RPBE on rescaled r2SCAN geometries gives cleavage along a (111) plane doped with Au at Cu sites in cubic Cu in Fm-3m, No. 225 (4.52 Au atoms/nm² (1 per 4 primitive surface cells), charge-neutral supercell, cleaved between atomic layers 2.06 Å apart) (remark: not checked against measurements) a change in the rigid work of separation per Au atom (from the pure crystal's) of -0.45 eV, a peak traction (in rigid separation, estimated at r2SCAN's peak opening) of 15.5 GPa and a relative change in the peak traction (from the pure crystal's, estimated at r2SCAN's peak opening) of -10.5 %.